compound & space group & system & functional & remark & result \\
\hline
Mg2ZnTe3 & Cc & - & DFT-r2SCAN & - & volume per atom 32.0 Å³ per atom \\
tetragonal Sr₂NbO₄ (strontium niobium oxide) & I4/mmm, tetragonal & (101) slab & DFT-r2SCAN & - & adsorption energy of the undissociated H₂ molecule with the r²SCAN meta-GGA -0.10 eV \\
orthorhombic Mn₃Co intermetallic & Cmcm, orthorhombic & (001) slab & DFT-r2SCAN & - & surface energy σ 1.98 J/m² \\
orthorhombic GdYCu₄ intermetallic & Imm2, orthorhombic & - & DFT-r2SCAN & - & crystal density 7.79 g cm⁻³; energy above the convex hull of competing phases 0 meV/atom; E_coh 4.18 eV/atom; DOS at E_F 0.60 per eV per atom \\
monoclinic KIn₅S₈ (potassium indium sulfide) & C2/m, monoclinic & - & r²SCAN+rVV10 & - & theoretical VBM–CBM gap 1.95 eV \\
orthorhombic AlMnO₅Si & Pnnm, orthorhombic & - & DFT-r2SCAN & - & magnetic moment per atom 0.00 μB/atom \\
Sc3HfN4 & Cmmm & interstitial C & DFT-r2SCAN & - & binding energy (BE) of one additional C atom -4.39 eV; V(host + one C atom) − V(host) 12.3 Å3; change in total magnetic moment of the cell on adding one C atom 0.00 μB \\
monoclinic LiCuP (lithium copper phosphide) & C2/m, monoclinic & - & DFT-r2SCAN & - & bulk modulus 68 GPa \\
monoclinic K₂ZrTe₃ (potassium zirconium telluride) & P2₁/c, monoclinic & - & DFT-r2SCAN & - & bulk modulus 17 GPa \\
trigonal FeTa₂S₆ (iron tantalum sulfide) & P3̄1m, trigonal & - & r²SCAN+rVV10 & the magnetic order is undecided & magnetic moment per atom 0.00 μB/atom \\
Y3HgTe2 & Immm & - & r²SCAN+rVV10 & - & elastic shear modulus 34 GPa; modulus of elasticity in tension 86 GPa \\
trigonal CaMg₂N₂ (calcium magnesium nitride) & P3̄m1, trigonal & - & r²SCAN+rVV10 & - & magnetic moment per atom 0.00 μB/atom \\
tetragonal Sb₂SiZr₅ & I4/mcm, tetragonal & - & r²SCAN+rVV10 & - & magnetic moment per atom 0.00 μB/atom \\
ScInSn & Cmcm & - & DFT-r2SCAN & - & formation enthalpy -0.48 eV/atom \\
tetragonal CaNi₂PSi & P4/nmm, tetragonal & (111) slab, without spin polarization & DFT-r2SCAN & - & WF 4.06 eV \\
Cs2TeOF4 & Cmcm & - & DFT-HSE06 & - & theoretical smallest valence-to-conduction band separation at the same k-point 6.74 eV; theoretical band gap in the presence of spin-orbit coupling 6.60 eV \\
monoclinic Dy₂PdGe (dysprosium palladium germanide) & P2₁/m, monoclinic & - & DFT-r2SCAN & - & volume per atom 22.7 Å³ per atom \\
orthorhombic CdGeN₂ & Pna2₁, orthorhombic & - & r²SCAN+rVV10 & - & magnetic moment per atom 0.00 μB/atom \\
Sr3Ga2As4 & C2/c & temperature: 300, doping: 20 & a constant relaxation time in r²SCAN with spin-orbit coupling & - & thermopower at 300 K for electron doping of 10²⁰ cm⁻³ within the constant scattering time approximation -105 μV/K; p-type Seebeck coefficient S (CRTA, p = 10²⁰ cm⁻³, T = 300 K) 61 μV/K \\
RbCdBr3 & Pnma & (101) surface & HSE06, as a correction to r²SCAN & - & HSE06 ionisation potential (IP) 7.29 eV; HSE06 electron affinity 3.22 eV \\
tetragonal K₂MgSnTe₄ (potassium magnesium tin telluride) & I4̄2m, tetragonal & - & DFT-HSE06 & - & theoretical VBM–CBM gap 1.75 eV \\
In11GaW12O48 & Cmmm & - & r²SCAN+U & - & formation enthalpy -2.08 eV/atom \\
Zr4PtGa & P4/mcc & - & DFT-r2SCAN & - & formation enthalpy -0.66 eV/atom \\
rhombohedral Hf₂ZrN₂ (hafnium zirconium nitride) & R3̄m, rhombohedral & (011̄5) slab & DFT-r2SCAN & - & fluorine adsorption energy calculated with the r²SCAN functional -3.098 eV \\